formula & space group & case & theory & computed electronic band gap [eV] & experiment \\
\hline
SiO$_2$ & Ima2, no. 46 & P = 4 GPa & HSE06@PBE & 7.60 & SiO2 (hexagonal, P3121) at ambient pressure: band gap = 8.9 eV (direct) \\